Computed values

1. VN [P-6m2], lithium hopping between interstitial positions: r²SCAN (remark: a structure wasn't relaxed in its final electronic state) Bader charge of Li (in the lowest state) 0.75 e, magnetic moment of Li (in the lowest state) 0 μB, relaxation volume (in the lowest state) 6.3 Å³, shortest Li-N distance (in the lowest state) 1.66 Å, shortest Li-V distance (in the lowest state) 2.13 Å
2. zinc-blende GaAs [F-43m], Be on Ga's site next to interstitial Li, charge 0, atom: Li with 1 Be at 2.41 Å, 3 Ga at 2.60 Å and 6 As at 2.68 to 2.89 Å, part of the defect: r²SCAN Bader charge of Li (ground state) 0.85 e
3. TaN [P-62m], Li migration by the vacancy mechanism, on Ta's site, paired with a vacancy of Ta: r²SCAN (remark: a structure wasn't relaxed in its final electronic state) Bader charge of Li (at the transition state) 0.89 e, magnetic moment of Li (at the transition state) 0 μB, relaxation volume (at the transition state) 3.6 Å³, shortest Li-N distance (at the transition state) 2.19 Å, shortest Li-Ta distance (at the transition state) 2.84 Å
4. NbB2 [P6/mmm], Li migration by the vacancy mechanism, on Nb's site, paired with a vacancy of Nb: r²SCAN Bader charge of Li (at the transition state) 0.85 e, magnetic moment of Li (at the transition state) 0.02 μB, relaxation volume (at the transition state) -1.1 Å³, shortest Li-B distance (at the transition state) 2.18 Å, shortest Li-Nb distance (at the transition state) 2.51 Å